Calculated properties

With ωB97M-V//ωB97X-D3(BJ), we obtain for gaseous Si(allyl)(OMe)3 (name: (allyl)trimethoxysilane) a C 2p share of the orbital emptied by vertical ionization of 81 %, a O 2p share of the orbital emptied by vertical ionization of 8 %, a H 1s share of the orbital emptied by vertical ionization of 5 % and a root-mean-square radius of the orbital emptied by vertical ionization of 1.9 Å.
Calculations on gaseous SiH3(OSiMe3) (name: (trimethylsiloxy)silane) with ωB97M-V//ωB97X-D3(BJ) yield a C 2p share of the orbital emptied by vertical ionization of 46 %, a O 2p share of the orbital emptied by vertical ionization of 28 %, a H 1s share of the orbital emptied by vertical ionization of 14 %, a Si 3p share of the orbital emptied by vertical ionization of 7 % and a root-mean-square radius of the orbital emptied by vertical ionization of 2.1 Å.
Calculations on gaseous GeEt3Cl (name: chlorotriethylgermane) with ωB97M-V//ωB97X-D3(BJ) yield a C 2p share of the orbital emptied by vertical ionization of 54 %, a Cl 3p share of the orbital emptied by vertical ionization of 19 %, a Ge 4p share of the orbital emptied by vertical ionization of 12 %, a H 1s share of the orbital emptied by vertical ionization of 12 % and a root-mean-square radius of the orbital emptied by vertical ionization of 2.2 Å.
Calculations on gaseous CH2(SiH3)2 (name: 1,3-disilapropane) with ωB97M-V//ωB97X-D3(BJ) yield a C 2p share of the orbital emptied by vertical ionization of 45 %, a Si 3p share of the orbital emptied by vertical ionization of 28 %, a H 1s share of the orbital emptied by vertical ionization of 24 % and a root-mean-square radius of the orbital emptied by vertical ionization of 2.0 Å.
Calculations on gaseous Co(EtCp)H (name: (ethylcyclopentadienyl)hydridocobalt) with ωB97M-V//ωB97X-D3(BJ) (remark: spin-contaminated) yield a C 2p share of the orbital emptied by vertical ionization of 76 %, a Co 3d share of the orbital emptied by vertical ionization of 9 %, a Co 4s share of the orbital emptied by vertical ionization of 6 %, a H 1s share of the orbital emptied by vertical ionization of 6 % and a root-mean-square radius of the orbital emptied by vertical ionization of 2.0 Å.
With ωB97M-V//ωB97X-D3(BJ), we obtain for gaseous Nb(O)Me3 (name: trimethyloxoniobium) a C 2p share of the orbital emptied by vertical ionization of 61 %, a Nb 4d share of the orbital emptied by vertical ionization of 22 %, a O 2p share of the orbital emptied by vertical ionization of 8 % and a root-mean-square radius of the orbital emptied by vertical ionization of 1.9 Å.
With ωB97M-V//ωB97X-D3(BJ), we obtain for gaseous Hthd (name: 2,2,6,6-tetramethyl-3,5-heptanedione (enol)) a C 2p share of the orbital emptied by vertical ionization of 66 %, a O 2p share of the orbital emptied by vertical ionization of 30 % and a root-mean-square radius of the orbital emptied by vertical ionization of 1.7 Å.
Calculations on gaseous NbEtF4 (name: ethyltetrafluoroniobium) with ωB97M-V//ωB97X-D3(BJ) yield a C 2p share of the orbital emptied by vertical ionization of 54 %, a Nb 4d share of the orbital emptied by vertical ionization of 21 %, a H 1s share of the orbital emptied by vertical ionization of 12 %, a F 2p share of the orbital emptied by vertical ionization of 8 % and a root-mean-square radius of the orbital emptied by vertical ionization of 1.7 Å.